Simulation summary

compound	space group	system	theory	remark	surface formation energy [J/m2]
IrCuB	Fdd2	(111)-oriented surface	r2SCAN	-	1.93
W3Si4	I4/mmm	(103)-oriented surface	r2SCAN	-	2.57
Y4As3	R-3m	(01-18)-oriented surface	r2SCAN	-	0.75
Ti6VO12	R-3	(0001)-oriented surface	r2SCAN	-	0.99
Co2ZnSi	P4/mmm	(110)-oriented surface	r2SCAN	-	1.96
Sr2NiTaO6	I4/m	(001)-oriented surface	r2SCAN	-	1.22
Ni4Ga3Ge	R3	(2-1-13)-oriented surface, treated as non-magnetic	r2SCAN	-	1.49
Hf2NiGa3	R-3m	(21-31) surface, no spin	PBEsol	-	1.92
YMn2Pd9	P4/mmm	(102)-oriented surface	r2SCAN	-	1.72
Sr7In3N2	Cmmm	(010)-oriented surface	PBEsol	-	0.63
MgAgSb	I-4c2	(310) surface	r2SCAN	-	0.63
Mg4CuIn	I422	(101) surface	r2SCAN	-	0.76
B2 nickel monoaluminide	-	(221)-oriented surface, treated as non-magnetic	r2SCAN	-	2.11
Zr2NiAl3	R-3m	(11-23)-oriented surface	r2SCAN	-	1.92
VB3	C2/m	(111)-oriented surface	r2SCAN	-	2.59
Y5HgTe4	I4/m	(001) surface	r2SCAN+rVV10	-	0.70
W3Al2C	P4132	(221)-oriented surface	r2SCAN	-	2.21
Hf3GeC	Cmcm	(011)-oriented surface	r2SCAN	-	2.12
CaNi5Si2	Immm	(001)-oriented surface, treated as non-magnetic	r2SCAN	-	1.75
Pb2SnO4	P42/mbc	(110) surface	r2SCAN+rVV10	-	0.50
(NO2)TaF6	Cmmm	(011)-oriented surface	r2SCAN+rVV10	-	0.26
stannite-type CZGS	-	(112)-oriented surface	r2SCAN	may be polar	0.59
Sr2Pd2Ge	Fdd2	(110)-oriented surface	r2SCAN	-	0.87
Sc3CdN	Pm-3m	(100) surface	r2SCAN	-	1.50